We ran DFT-r2SCAN on Ba2AgAs [R-3m] and found that its m_e* is 0.34 m_e. When Sr3BeN2O [P4/mmm] is calculated with r2SCANh, the calculated smallest direct gap is 2.175 eV. We ran rSCAN on Pb2TeBrCl [C2/m] (remark: doubtful: it includes the strain energy of another functional's geometry) and found that its mixing enthalpy with respect to R-3m Pb2TeBr2 and R-3m Pb2TeCl2 is 0.857 meV atom⁻¹. When ZrTiV4Mo6 [C2/m] is calculated with DFT-PBEsol (remark: without LO-TO splitting), the highest optical phonon frequency at Γ is 295 cm-1. We ran DFT-PBEsol on Ta2BeNb3 [R-3m] and found that its near-Fermi-level density of states (DOS, window half-width ≈ 0.2 eV) is 0.924 states/eV per atom. When RuPb [Pm-3m] is calculated with r2SCAN+SOC (remark: doubtful), the near-Fermi-level density of states (DOS, window half-width ≈ 0.2 eV) is 0.269 states/eV per atom. We ran rMGGAC on YSeF [P63mc] and found that its m_e* is 1.20 m_e. We ran PBEsol+DMFT on Ti4AgAl3 [I4/mmm] and found that its calculated E_g is 0.00 eV. We ran DFT-HSE06 on Zr3TaV4Ge4 [I4mm] and found that its calculated E_g is 0.00 eV. We ran TASK on Zr3WO8 [P1] and found that its calculated E_g is 0.00 eV. We ran DD-RSH-CAM+SOC on Ba2Cu3AgO4 [C2/m] (+1% uniaxial strain along [010]) and found that its calculated E_g is 3.61 eV. We ran DFT-r2SCAN on MnPt5 [Cmmm] (-2% biaxial strain in the (010) plane) and found that its minimum optical phonon frequency ω_min at the Γ point (imaginary modes negative) is 90.68 cm-1. We ran DFT-HSE06 on In2Al3GaP4Sb2 [Cm] and found that its calculated E_g is 0.65 eV. When AgTlI2 [I4/mcm] (at 3 GPa) is calculated with DFT-HSE06, the calculated E_g is 1.80 eV. When GaNbO4 [C2/m] is calculated with DFT-r2SCAN, the low-frequency dielectric constant is 15.1. We ran PBEsol+SOC on Rb3ClBr2 [P-3m1] and found that its calculated smallest direct gap is 4.166 eV.